Calculated properties

P42/nmc-phase ZrO2 whose cation sites are 18.8% Tm and whose O sites are 4.69% vacant, the vacancies compensating the dopant (stress-free, Zr26Tm6O61 SQS supercell, one configuration) was studied in r2SCAN+rVV10 (remark: nearer to cubic than to tetragonal), where its effective CN of Tm equals 7.7, its average bond length of Tm equals 2.306 Å, its effective CN of Zr equals 6.8, its average bond length of Zr equals 2.156 Å, its effective CN of O equals 3.6 and its average bond length of O equals 2.179 Å.